a-In-W-O (In:W = 5:1) containing an H_i defect, charge +1, as a hydroxyl whose O is bonded to In at 2.20 Å, In at 2.22 Å, In at 2.48 Å, with the next O 1.89 Å from H
functional: r2SCAN
remark: a learned potential made the glass; this method's wavenumbers just missed their lab check
harmonic O-H stretch wavenumber: 3493 cm-1
O-H bond length: 0.979 Å
Bader charge of H: 0.61 e

H_i in amorphous SnO2, charge -1, as a hydroxyl whose O is bonded to Sn at 2.04 Å, Sn at 2.09 Å, with the next O 2.3 Å from H
functional: r2SCAN
remark: a learned potential made the glass; this method's wavenumbers just missed their lab check
harmonic O-H stretch wavenumber: 3592 cm-1
O-H bond length: 0.975 Å
Bader charge of H: 0.63 e

a-In-Sn-O (In:Sn = 5:1) containing an H_i defect, charge +1, as a hydroxyl whose O is bonded to In at 2.21 Å, In at 2.24 Å, In at 2.47 Å, with the next O 2.32 Å from H
functional: r2SCAN
remark: a learned potential made the glass; this method's wavenumbers just missed their lab check
harmonic O-H stretch wavenumber: 3620 cm-1
O-H bond length: 0.974 Å
Bader charge of H: 0.58 e

a-Sn-Zn-O (Sn:Zn = 1:1) containing an H_i defect, charge -1, as a hydroxyl whose O is bonded to Zn at 1.95 Å, Sn at 2.17 Å, with the next O 1.67 Å from H
functional: r2SCAN
remark: a learned potential made the glass; this method's wavenumbers just missed their lab check
harmonic O-H stretch wavenumber: 3110 cm-1
O-H bond length: 0.995 Å
Bader charge of H: 0.62 e